Simulation summary

Crystal & Symmetry & Method & Remark & Total magnetic moment per atom [μB per atom] \\
\hline
NiScSe & P-1 & r²SCAN+rVV10 & the magnetic order is undecided & 0.1 \\
Sn5Ge4 & P-3 & r2SCAN & - & 0.0 \\
gadolinium disilicate & Pnma & r2SCAN & the magnetic order is undecided & 0.0 \\
Cu2C & Pnnm & r2SCAN & - & 0.0 \\
Mn4Ni7Zn & P4/mmm & r2SCAN & - & 0.5 \\
Cu2MgGeTe4 & I-42m & r²SCAN+rVV10 & - & 0.0 \\
Fe8Rh7Ag & Pm-3m & r2SCAN & - & 2.1 \\
Mn3Pd & Pm-3n & r2SCAN & - & 0.0 \\
BaRu2Sb2 & I4/mmm & r2SCAN & - & 0.0 \\
CrMoO3 & R-3 & r²SCAN+U & - & 0.0 \\
Na3Mg3Zr7NbN14 & R3 & PBEsol & - & 0.0 \\
RbCdInBi2 & Cmme & r2SCAN & - & 0.0 \\
KSr2Ni2O6 & C2 & r²SCAN+U & - & 0.0 \\
Cu2As & P6_3/mmc & r²SCAN+rVV10 & - & 0.0 \\
Ti7CrGa8 & I4/mmm & r2SCAN & - & 0.0 \\
Mg2WSe5 & P-6m2 & r²SCAN+rVV10 & - & 0.0 \\